Computed values

compound, case, method, remark, "unrelaxed binding energy of SiF2 (cost of removal as a neutral unit, all atoms fixed) [eV]"
initially clean asymmetric-dimer Si(100)-p(2×2) with F added to a coverage of 10.2 × 10¹⁴ atoms/cm², "recoil ejection of SiF2 from the surface, T = 0 K, supercell area 1.18 nm², outward normal recoil of the whole SiF2 species, with its Si atom 1.49 Å deeper than the topmost atom and 2 Si–Si bonds to the surface", PBEsol on r2SCAN geometries, the same calculation in r2SCAN missed its lab check on differences between elements' cohesive energies, 3.25